crystal  symmetry  system  functional  remark  result
LiAuSn  P63/mmc  r2SCAN structure  DFT (r2SCAN)  -  vF (Fermi-surface average) 11.4 ×10⁵ m/s
hcp Ru(0001) / Zr-terminated CuAl2-type Zr2Si(110) junction  -  bottom layer named first, 4:1 surface-cell coincidence, residual strain ≤ 1%, close-packed rows at 27° to those of the preceding crystal  PBEsol + Landauer transport  the same calculation in r2SCAN missed its lab check on sharp joins of pure metals; an idealized interface  specific resistance (resistance × area) 4.36 fΩ m²; mean reflection coefficient for electrons arriving from the bottom Ru layer 90.5 %; averaged electron reflection probability from the overlying Zr2Si side 49.7 %; Landauer G/A 0.1608 ×10¹⁵ S/m²
α-quartz SiO2(10-10) with 7.6 vicinal silanols per nm²  -  etch step (*O)3Si(OH) + HF(g) + HF(g) → (*O)3SiF + HF(g) + H2O(g) (HF replacing OH, with a second HF as the proton's relay), simulation box with 1.31 nm² in-plane area  HSE06-D3(BJ)//r2SCAN+rVV10 with a ωB97M-V cluster correction  not checked against measurements  energy of co-adsorption of both molecules prior to reaction (exothermic negative) -1.05 eV; ΔE_rxn with reactants and products at infinite separation 0.04 eV; reaction energy from separated reactants to adsorbed products -0.93 eV; total desorption energy of the two gaseous products 0.98 eV
argutite (GeO2)  -  N-on-O substitution, q = -1, without phonon-carrier scattering, orientational average  PBEsol (partly with r2SCAN force constants) + T-matrix and Boltzmann transport  the same calculation in r2SCAN missed its lab check on dopants that give free carriers; the defect's scattering is probably a little low  lattice contribution to the thermal conductivity at 300 K with 1 × 10¹⁷ defects per cm³ 44.9 W/m·K; lattice thermal conductivity κL (300 K, 1e18 defects/cm³) 44.9 W/m·K; phonon contribution to the thermal conductivity at 300 K with 1 × 10¹⁹ defects per cm³ 44.7 W/m·K; κL at 300 K with 1 × 10²⁰ defects/cm³ 43.0 W/m·K; kL (300 K, defect conc. 1e21 cm⁻³) 33.8 W/m·K
unsupported (101) nanosheet comprising 8 cationic layers of orthorhombic Pca21-HfO2  -  polar axis along c, 1 HCl adsorbed on each surface per 36 Å² cell  LDA on r2SCAN+rVV10 geometries  not checked against measurements; includes the effect of the field from its faces' net charge; it may have no barrier to the lower form; only metastable  slab energy in excess of the bulk crystal and free HCl at 0 K, divided by the total area of both surfaces 0.927 J/m^2; excess energy over the bulk monoclinic (P21/c) polymorph and free HCl molecules at 0 K 311.8 meV per cation; [E(slab + n HCl) − E(bare slab) − n E(HCl)]/n -2.906 eV
solid Zr(C9H13)(C5H5)Cl2 (C9H13 has SMILES CCCCc1ccc[cH-]1)  -  molecular crystal, space group Pna21, 4 formula units per primitive cell  PBE0-D4//rev-vdW-DF2  the same calculation in rev-vdW-DF2 missed its lab check on differences between like compounds  electronic sublimation energy (no vibrational corrections) 113.0 kJ mol⁻¹; ΔH_subl at 298 K (est., static energy less 2RT) 108.0 kJ mol⁻¹; dispersion component (D4) of the static energy of sublimation 104.5 kJ mol⁻¹
(10-10) surface of AlN with one NH2 bonded to each outermost aluminum atom and one H to each outermost nitrogen atom  -  etch step *Al + *NH2 + HF(g) + HF(g) → *Al-F + HF(g) + NH3(g) (HF turning NH2 into NH3, with a second HF as the proton's relay), simulation box with 0.93 nm² in-plane area  r2SCAN+rVV10  the saddle covers only a later part of the step  calculated HOMO–LUMO gap of the thin slab at the transition state, including surface states 3.98 eV
amorphous Al2O3 with 7.2 OH per nm²  -  reaction [C4H9O3P]H* + Hf(NMe2)4 → [C4H9O3P]Hf(NMe2)3* + HNMe2 (Hf(NMe2)4 = tetrakis(dimethylamido)hafnium) at a full inhibitor layer of butylphosphonic acid (bound by BuPO3H2 + OH* → PC4H10O3* + H2O; 5.4 per nm²), 1.11 nm² cell, gas at 10 Pa  transition-state theory on rev-vdW-DF2//r2SCAN+rVV10  not checked against measurements; from a constrained structure, not a true saddle; one patch of a glass that a learned potential made; the reference layer relaxed to a lower form; the slab has a lower form; the top may be a constrained point on the way into the layer; with estimated vibrations  Arrhenius Ea of the reaction from the adsorbed state at 250 °C 1.13 eV; decadic logarithm of the rate coefficient in s⁻¹ for reaction out of the adsorbed state at 250 °C -1.0; log10 of the reaction probability at 250 °C -15.4
BN  F-43m  Mg on B's site, charge +1, 2 unpaired electrons, no free-carrier scattering, 1e20 defects/cm³  HSE06 (partly with r2SCAN force constants) + T-matrix and Boltzmann transport  the same calculation in r2SCAN missed its lab check on dopants that give free carriers; the defect's scattering is probably a little low; leaves out scattering by the defect's spin or reorientation; rough, as its spin state depends on the k-points  mean phonon relaxation rate due to defect scattering at 3 THz 0.46 ns⁻¹; mean phonon relaxation rate due to defect scattering at 4 THz 1.8 ns⁻¹; mean phonon relaxation rate due to defect scattering at 6 THz 19 ns⁻¹; mean phonon relaxation rate due to defect scattering at 8 THz 370 ns⁻¹; mean phonon relaxation rate due to defect scattering at 12 THz 110 ns⁻¹; mean phonon relaxation rate due to defect scattering at 16 THz 120 ns⁻¹
C-substituted GaAs (F-43m, 1.56% C occupancy on the As site, 3.4×10²⁰ cm⁻³)  -  periodically repeated neutral dopants, lattice constants fixed at the undoped r2SCAN values, no SOC  LAK on r2SCAN geometries  the same calculation in HSE06 missed its lab check  Burstein–Moss shift ΔEBM (undoped host, rigid bands, same hole concentration) 0.281 eV; optical effective mass m*_opt (undoped host, rigid bands, same hole concentration) 0.410 m_0; unscreened plasma energy of the undoped host in the rigid-band approximation at the same hole concentration 1.07 eV
Al_Si substitutional defect at the (113) twin boundary in C54-type TiSi2  -  1 solute atom per 0.72 nm², axes chosen with a < b < c  DFT-PBEsol  not checked against measurements; the fracture surfaces are metastable  Rice-Wang change in cleavage work per impurity atom (negative when embrittling), impurity at its minimum-energy site on either cleaved surface 0.09 eV
ScAl  #221  Al self-interstitial, near-⟨1-10⟩ Al-Al split interstitial on the Al site  PBEsol + dilute-defect thermodynamics with r2SCAN vibrations  not checked against measurements  base-10 logarithm of the equilibrium number of defects per lattice site at 400 °C in the stoichiometric compound -21.9; log10 ceq (per lattice site) at 400 °C, Al-rich by 0.2 at.% -20.1; log10 ceq (per lattice site) at 400 °C, Sc-rich by 0.2 at.% -23.7
reaction Ir(cod)* + O* → Ir(cyclo[CCH2CH2CHCHCH2CH2CH])* + OH* on Ir(111)  -  cod: 1,5-cyclooctadiene  harmonic transition-state theory on rev-vdW-DF2  this method missed its lab check on barriers  log10 k_fwd (s⁻¹ per site, unit coverages) at 200 °C -0.2; log10 k_fwd (s⁻¹ per site, unit coverages) at 300 °C 2.1; log10 k_fwd (s⁻¹ per site, unit coverages) at 400 °C 3.7; lg(k_rev/s⁻¹) at 300 °C, site-normalised, unit coverages 3.4
bare cobalt(0001)  -  reaction Ru(EtCp)2 → C14H17Ru* + H* (by C-H scission; Ru(EtCp)2 = bis(ethylcyclopentadienyl)ruthenium) at a full inhibitor layer of ethanol (bound by EtOH → C2H5O* + ½ H2; 5.4 per nm²), 1.47 nm² of surface per supercell  r2SCAN+rVV10  an unconfirmed saddle; the inhibitors move aside, over an unknown barrier  transition-state C–H distance (reacting atoms) 2.03 Å; transition-state H–Co distance (reacting atoms) 1.84 Å; transition-state C–Co distance (reacting atoms) 3.52 Å
one Fe atom on suspended single-layer 1H-WSe2 with a pair of neighbouring V_Se in the upper face  -  -  HSE06+rVV10 on r2SCAN+rVV10 geometries  the same calculation in r2SCAN+rVV10 missed its lab check  E_ads at the most favorable site, referenced to the isolated atom, positive for binding 3.25 eV; relative energy of the permeation transition state (reference: isolated atom) 0.09 eV; energy at the most stable site relative to an adatom on the pristine sheet -2.90 eV; transition-state energy of through-layer migration, adatom on the pristine layer as reference 0.43 eV
gas-phase dissociative electron attachment e⁻ + SiMe3(NEtMe) → SiMe3⁻ + NEtMe  -  -  B2GP-PLYP-D3(BJ)//ωB97X-D3(BJ)  not checked against measurements  thermodynamic threshold energy at 0 K 3.24 eV